{"formula": "scheelite-type SrMoO4", "sg": "I41/a", "case": "at 12 GPa", "xc": "PBEsol", "remark": "doubtful", "orientationally averaged effective hole mass (harmonic average) [mₑ]": 2.225}
{"formula": "AsAt3", "sg": "R-3, #148", "xc": "r2SCAN+D3(BJ)", "orientationally averaged effective hole mass (harmonic average) [mₑ]": 0.786, "shear modulus (VRH average) [GPa]": 9.24, "Hill Young's modulus E_H [GPa]": 22.73, "elastic stiffness coefficient c11 [GPa]": 33.24, "elastic stiffness coefficient c12 [GPa]": 7.48}
{"formula": "Li2BaGeSTeSe2", "sg": "Cm, #8", "xc": "TASK", "orientationally averaged effective hole mass (harmonic average) [mₑ]": 0.857}
{"formula": "anti-Ruddlesden–Popper Ca4As2O", "case": "-0.75% isotropic strain within the (100) plane", "xc": "PBEsol", "orientationally averaged effective hole mass (harmonic average) [mₑ]": 0.343, "E(ε) − E(0) [meV atom⁻¹]": 1.281, "average in-plane stress (tensile positive) [GPa]": -1.140}